Calculations on RhTh2(110) [I4/mcm] with r2SCAN meta-GGA yield a specific surface energy of 1.3 J/m^2.
With r2SCAN+rVV10, we obtain for ThAs2(100) [Pnma] a specific surface energy of 1.3 J/m^2.
Calculations on AgLaC(111) [C2/m] with r2SCAN+rVV10 (remark: perhaps lowered by a distortion) yield a specific surface energy of 0.7 J/m^2.
Calculations on Th(331) [Fm-3m] with DFT (PBE) yield a specific surface energy of 1.2 J/m^2.
With r2SCAN meta-GGA, we obtain for Ir3Ni2Y(11-21) [P6/mmm] (non-spin-polarized) a specific surface energy of 2.2 J/m^2.
Calculations on Pt2Ge(011) [Pnma] with r2SCAN meta-GGA yield a specific surface energy of 1.3 J/m^2.
Calculations on In3YTe4(110) [Pm-3m] with r2SCAN+rVV10 yield a specific surface energy of 0.5 J/m^2.
With r2SCAN meta-GGA, we obtain for NiAcGe2(111) [Pmmn] (non-spin-polarized) a specific surface energy of 1.1 J/m^2.
Calculations on Rh2ThGe2(103) [I4/mmm] with r2SCAN+rVV10 yield a specific surface energy of 1.4 J/m^2.
With r2SCAN meta-GGA, we obtain for the (211) surface of Pt2ZrIn [Fm-3m] a specific surface energy of 1.4 J/m^2.
Calculations on Pt5Hf(11-21) [P-62m] with r2SCAN meta-GGA yield a specific surface energy of 1.9 J/m^2.
Calculations on SrBaSb(101) [I4/mmm] with r2SCAN+rVV10 yield a specific surface energy of 0.6 J/m^2.
Calculations on pyrite-type PdAs2(100) with r2SCAN meta-GGA yield a specific surface energy of 0.9 J/m^2.
Calculations on ThAsSe(001) [P4/nmm] with r2SCAN meta-GGA yield a specific surface energy of 0.4 J/m^2.
Calculations on NaF(211) [Pm-3m] with r2SCAN meta-GGA yield a specific surface energy of 0.5 J/m^2.
Calculations on Ir4Pa2SrBa(001) [P21/m] with r2SCAN meta-GGA yield a specific surface energy of 0.3 J/m^2.
With r2SCAN+rVV10, we obtain for the (0001) surface of Li4TeI2 [R-3m] a specific surface energy of 0.1 J/m^2.
Calculations on RuLu2(100) [I4/mcm] with DFT (PBE) yield a specific surface energy of 1.1 J/m^2.
Calculations on the (11-20) surface of Th2CTeSe [P3m1] with r2SCAN+D4 yield a specific surface energy of 0.2 J/m^2.
With DFT (PBE), we obtain for Ru2Mo4Ba3P6(001) [I4/mmm] (differently terminated) a specific surface energy of 0.9 J/m^2.
Calculations on GaCuPt2(001) [P4/mmm] with r2SCAN meta-GGA yield a specific surface energy of 1.5 J/m^2.
With r2SCAN meta-GGA, we obtain for the (001) surface of KPt2P [P4/nmm] (another cut) a specific surface energy of 0.5 J/m^2.
Calculations on Ba8Ge8H3(10-1) [Pm] with r2SCAN+rVV10 yield a specific surface energy of 0.7 J/m^2.
With r2SCAN+rVV10, we obtain for the (001) surface of LiCd2InTe4 [I-42m] a specific surface energy of 0.5 J/m^2.